Q: What does DFT (r2SCAN) give for zinc- and titanium-codoped wurtzite AlN, with 8.33% and 8.33% of cation sites occupied, respectively (film orientation (0001), -1% biaxial strain, Al<sub>40</sub>Zn<sub>4</sub>Ti<sub>4</sub>N<sub>48</sub> simulation cell, one quasi-random structure) (remark: the same calculation in r2SCAN+rVV10 missed its lab check)?
A: The high-frequency relative permittivity ε<sub>∞</sub> perpendicular to c is 4.66 and the electronic dielectric constant along [0001] is 5.07.

Task: estimate the DFT (LDA) result for wurtzite AlN with La on 33.3% of the cation sites ((0001) film at 0% biaxial strain, one quasi-random Al32La16N48 cell) (remark: the same calculation in r2SCAN+rVV10 missed its lab check).
Answer: high-frequency relative permittivity ε<sub>∞</sub> perpendicular to c 6.67 and electronic dielectric constant along [0001] 6.60

Q: What does DFT (PBEsol) give for wurtzite GaN with B on 8.33% of the cation sites ((0001) film at -2% biaxial strain, one quasi-random Ga44B4N48 cell) (remark: the same calculation in r2SCAN+rVV10 missed its lab check)?
A: The high-frequency relative permittivity ε<sub>∞</sub> perpendicular to c is 5.65 and the electronic dielectric constant along [0001] is 6.04.

Q: What does DFT (r2SCAN) give for zinc- and silicon-codoped wurtzite AlN, with 16.7% and 16.7% of cation sites occupied, respectively (film orientation (0001), -3% biaxial strain, Al<sub>32</sub>Zn<sub>8</sub>Si<sub>8</sub>N<sub>48</sub> simulation cell, one quasi-random structure) (remark: the same calculation in r2SCAN+rVV10 missed its lab check)?
A: The high-frequency relative permittivity ε<sub>∞</sub> perpendicular to c is 4.39 and the electronic dielectric constant along [0001] is 4.68.

Task: estimate the r2SCAN+rVV10 result for lanthanum-doped wurtzite Al<sub>0.75</sub>Sc<sub>0.25</sub>N (16.7% of cation sites) (film orientation (0001), +1% biaxial strain, Al<sub>28</sub>Sc<sub>12</sub>La<sub>8</sub>N<sub>48</sub> simulation cell, one quasi-random structure) (remark: this method missed its lab check).
Answer: high-frequency relative permittivity ε<sub>∞</sub> perpendicular to c 5.69 and electronic dielectric constant along [0001] 5.80

Task: estimate the DFT (LDA) result for wurtzite Al<sub>0.67</sub>Sc<sub>0.33</sub>N with Ca on 2.08% of the cation sites and O on 2.08% of the anion sites (zero pressure, one Al<sub>31</sub>Sc<sub>16</sub>CaN<sub>47</sub>O SQS) (remark: the same calculation in r2SCAN+rVV10 missed its lab check).
Answer: high-frequency relative permittivity ε<sub>∞</sub> perpendicular to c 5.37 and electronic dielectric constant along [0001] 5.65

Q: What does DFT (PBEsol) give for wurtzite-structure AlN with 6.25% anion-site occupancy by oxygen and 2.08% charge-compensating metal-site vacancies ((0001) film, ε<sub>biaxial</sub> = +1%, Al<sub>47</sub>N<sub>45</sub>O<sub>3</sub> per cell) (remark: the same calculation in r2SCAN+rVV10 missed its lab check)?
A: The high-frequency relative permittivity ε<sub>∞</sub> perpendicular to c is 4.45 and the electronic dielectric constant along [0001] is 4.65.

Q: What does DFT (r2SCAN) give for magnesium- and germanium-codoped wurtzite AlN, with 8.33% and 8.33% of cation sites occupied, respectively (zero pressure, one Al<sub>40</sub>Mg<sub>4</sub>Ge<sub>4</sub>N<sub>48</sub> SQS) (remark: the same calculation in r2SCAN+rVV10 missed its lab check)?
A: The high-frequency relative permittivity ε<sub>∞</sub> perpendicular to c is 4.30 and the electronic dielectric constant along [0001] is 4.50.

Q: What does hybrid DFT (HSE06) give for wurtzite AlN with O on 6.25% of the anion sites and compensating vacancies on 2.08% of the cation sites (stress-free, Al47N45O3 cell) (remark: the same calculation in r2SCAN+rVV10 missed its lab check)?
A: The high-frequency relative permittivity ε<sub>∞</sub> perpendicular to c is 4.02 and the electronic dielectric constant along [0001] is 4.19.

Task: estimate the r2SCAN+rVV10 result for w-Al<sub>0.83</sub>Sc<sub>0.17</sub>N with mutually compensating cation and nitrogen vacancies (4.17% and 4.17% of the respective sublattices) (zero pressure, one Al<sub>38</sub>Sc<sub>8</sub>N<sub>46</sub> SQS) (remark: this method missed its lab check).
Answer: high-frequency relative permittivity ε<sub>∞</sub> perpendicular to c 4.75 and electronic dielectric constant along [0001] 4.88

Q: What does DFT (PBEsol) give for lanthanum-doped wurtzite Al<sub>0.83</sub>Sc<sub>0.17</sub>N (4.17% of cation sites) (zero pressure, one Al<sub>38</sub>Sc<sub>8</sub>La<sub>2</sub>N<sub>48</sub> SQS) (remark: the same calculation in r2SCAN+rVV10 missed its lab check)?
A: The high-frequency relative permittivity ε<sub>∞</sub> perpendicular to c is 5.30 and the electronic dielectric constant along [0001] is 5.46.

Task: estimate the r2SCAN+rVV10 result for magnesium- and zirconium-codoped wurtzite AlN, with 25% and 25% of cation sites occupied, respectively (zero pressure, one Al<sub>24</sub>Mg<sub>12</sub>Zr<sub>12</sub>N<sub>48</sub> SQS) (remark: this method missed its lab check).
Answer: high-frequency relative permittivity ε<sub>∞</sub> perpendicular to c 5.22 and electronic dielectric constant along [0001] 5.47

Task: estimate the hybrid DFT (HSE06) result for wurtzite GaN with Mg on 25% of the cation sites and Ti on 25% of the cation sites (stress-free, one quasi-random Ga24Mg12Ti12N48 cell) (remark: the same calculation in r2SCAN+rVV10 missed its lab check).
Answer: high-frequency relative permittivity ε<sub>∞</sub> perpendicular to c 5.44 and electronic dielectric constant along [0001] 5.60

Task: estimate the DFT (r2SCAN) result for magnesium-doped wurtzite ZnO (16.7% of cation sites) (film orientation (0001), +2% biaxial strain, Zn<sub>40</sub>Mg<sub>8</sub>O<sub>48</sub> simulation cell, one quasi-random structure) (remark: the same calculation in r2SCAN+rVV10 missed its lab check).
Answer: high-frequency relative permittivity ε<sub>∞</sub> perpendicular to c 3.97 and electronic dielectric constant along [0001] 3.99

Task: estimate the DFT (LDA) result for lanthanum-doped wurtzite AlN (25% of cation sites) (zero pressure, one Al<sub>36</sub>La<sub>12</sub>N<sub>48</sub> SQS) (remark: the same calculation in r2SCAN+rVV10 missed its lab check).
Answer: high-frequency relative permittivity ε<sub>∞</sub> perpendicular to c 6.13 and electronic dielectric constant along [0001] 6.17

Task: estimate the r2SCAN+rVV10 result for wurtzite Al0.67Sc0.33N with Gd on 12.5% of the cation sites (stress-free, one quasi-random Al26Sc16Gd6N48 cell) (remark: this method missed its lab check).
Answer: high-frequency relative permittivity ε<sub>∞</sub> perpendicular to c 5.40 and electronic dielectric constant along [0001] 5.60

Task: estimate the r2SCAN+rVV10 result for strontium-doped wurtzite Zn<sub>0.67</sub>Mg<sub>0.33</sub>O (8.33% of cation sites) (zero pressure, one Zn<sub>28</sub>Mg<sub>16</sub>Sr<sub>4</sub>O<sub>48</sub> SQS) (remark: this method missed its lab check).
Answer: high-frequency relative permittivity ε<sub>∞</sub> perpendicular to c 3.63 and electronic dielectric constant along [0001] 3.68

Q: What does DFT (r2SCAN) give for beryllium- and titanium-codoped wurtzite AlN, with 16.7% and 16.7% of cation sites occupied, respectively (zero pressure, one Al<sub>32</sub>Be<sub>8</sub>Ti<sub>8</sub>N<sub>48</sub> SQS) (remark: the same calculation in r2SCAN+rVV10 missed its lab check)?
A: The high-frequency relative permittivity ε<sub>∞</sub> perpendicular to c is 5.05 and the electronic dielectric constant along [0001] is 5.39.

Q: What does r2SCAN+rVV10 give for wurtzite GaN (stress-free) (remark: this method missed its lab check)?
A: The high-frequency relative permittivity ε<sub>∞</sub> perpendicular to c is 5.38 and the electronic dielectric constant along [0001] is 5.54.

Q: What does DFT (r2SCAN) give for wurtzite AlN with B on 12.5% of the cation sites and Y on 12.5% of the cation sites (stress-free, one quasi-random Al36B6Y6N48 cell) (remark: the same calculation in r2SCAN+rVV10 missed its lab check)?
A: The high-frequency relative permittivity ε<sub>∞</sub> perpendicular to c is 4.71 and the electronic dielectric constant along [0001] is 4.80.

Task: estimate the DFT (PBEsol) result for wurtzite GaN with O on 6.25% of the anion sites and compensating vacancies on 2.08% of the cation sites (stress-free, Ga47N45O3 cell) (remark: the same calculation in r2SCAN+rVV10 missed its lab check).
Answer: high-frequency relative permittivity ε<sub>∞</sub> perpendicular to c 5.70 and electronic dielectric constant along [0001] 5.88

Task: estimate the r2SCAN+rVV10 result for zinc- and tantalum-codoped wurtzite AlN, with 8.33% and 4.17% of cation sites occupied, respectively (zero pressure, one Al<sub>42</sub>Zn<sub>4</sub>Ta<sub>2</sub>N<sub>48</sub> SQS) (remark: this method missed its lab check).
Answer: high-frequency relative permittivity ε<sub>∞</sub> perpendicular to c 4.51 and electronic dielectric constant along [0001] 4.71

Q: What does DFT (LDA) give for wurtzite AlN with Mg on 12.5% of the cation sites and Hf on 12.5% of the cation sites, with the dopants confined to every second basal plane (stress-free, Al36Mg6Hf6N48 cell) (remark: the same calculation in r2SCAN+rVV10 missed its lab check)?
A: The high-frequency relative permittivity ε<sub>∞</sub> perpendicular to c is 5.03 and the electronic dielectric constant along [0001] is 5.22.

Q: What does DFT (r2SCAN) give for magnesium- and titanium-codoped wurtzite Al<sub>0.67</sub>Sc<sub>0.33</sub>N, with 4.17% and 4.17% of cation sites occupied, respectively (zero pressure, one Al<sub>28</sub>Sc<sub>16</sub>Ti<sub>2</sub>Mg<sub>2</sub>N<sub>48</sub> SQS) (remark: the same calculation in r2SCAN+rVV10 missed its lab check)?
A: The high-frequency relative permittivity ε<sub>∞</sub> perpendicular to c is 5.11 and the electronic dielectric constant along [0001] is 5.41.

Task: estimate the DFT (r2SCAN) result for magnesium- and hafnium-codoped wurtzite AlN, with 8.33% and 8.33% of cation sites occupied, respectively (film orientation (0001), -1% biaxial strain, Al<sub>40</sub>Mg<sub>4</sub>Hf<sub>4</sub>N<sub>48</sub> simulation cell, one quasi-random structure) (remark: the same calculation in r2SCAN+rVV10 missed its lab check).
Answer: high-frequency relative permittivity ε<sub>∞</sub> perpendicular to c 4.46 and electronic dielectric constant along [0001] 4.71

Q: What does r2SCAN+rVV10 give for Al<sub>0.67</sub>Sc<sub>0.33</sub>N (wurtzite), Si content 6.25% of cation sites, compensating cation vacancies 2.08% of cation sites (zero pressure, one Al<sub>28</sub>Sc<sub>16</sub>Si<sub>3</sub>N<sub>48</sub> SQS) (remark: this method missed its lab check)?
A: The high-frequency relative permittivity ε<sub>∞</sub> perpendicular to c is 4.99 and the electronic dielectric constant along [0001] is 5.21.

Task: estimate the hybrid DFT (HSE06) result for scandium-doped wurtzite GaN (20.8% of cation sites) (zero pressure, one Ga<sub>38</sub>Sc<sub>10</sub>N<sub>48</sub> SQS) (remark: the same calculation in r2SCAN+rVV10 missed its lab check).
Answer: high-frequency relative permittivity ε<sub>∞</sub> perpendicular to c 5.28 and electronic dielectric constant along [0001] 5.40

Q: What does DFT (PBEsol) give for wurtzite AlN with Hf on 6.25% of the cation sites and compensating vacancies on 2.08% of the cation sites ((0001) film at -1% biaxial strain, one quasi-random Al44Hf3N48 cell) (remark: the same calculation in r2SCAN+rVV10 missed its lab check)?
A: The high-frequency relative permittivity ε<sub>∞</sub> perpendicular to c is 4.76 and the electronic dielectric constant along [0001] is 5.01.

Task: estimate the DFT (r2SCAN) result for wurtzite GaN with Zn on 4.17% of the cation sites and Zr on 4.17% of the cation sites (stress-free, one quasi-random Ga44Zn2Zr2N48 cell) (remark: the same calculation in r2SCAN+rVV10 missed its lab check).
Answer: high-frequency relative permittivity ε<sub>∞</sub> perpendicular to c 5.53 and electronic dielectric constant along [0001] 5.72

Task: estimate the DFT (r2SCAN) result for wurtzite Zn<sub>0.67</sub>Mg<sub>0.33</sub>O in which Na replaces 4.17% of the cations and 2.08% of the O sites are left vacant for charge compensation (zero pressure, one Zn<sub>30</sub>Mg<sub>16</sub>Na<sub>2</sub>O<sub>47</sub> SQS) (remark: the same calculation in r2SCAN+rVV10 missed its lab check).
Answer: high-frequency relative permittivity ε<sub>∞</sub> perpendicular to c 3.57 and electronic dielectric constant along [0001] 3.65

Q: What does DFT (PBEsol) give for wurtzite Al0.75Sc0.25N with O on 6.25% of the anion sites and compensating vacancies on 2.08% of the cation sites ((0001) film at -3% biaxial strain, one quasi-random Al35Sc12N45O3 cell) (remark: the same calculation in r2SCAN+rVV10 missed its lab check)?
A: The high-frequency relative permittivity ε<sub>∞</sub> perpendicular to c is 5.04 and the electronic dielectric constant along [0001] is 5.23.

Q: What does hybrid DFT (HSE06) give for wurtzite Al0.67Sc0.33N with Be on 12.5% of the cation sites and compensating vacancies on 4.17% of the N sites (stress-free, one quasi-random Al26Sc16Be6N46 cell) (remark: the same calculation in r2SCAN+rVV10 missed its lab check)?
A: The high-frequency relative permittivity ε<sub>∞</sub> perpendicular to c is 4.78 and the electronic dielectric constant along [0001] is 5.04.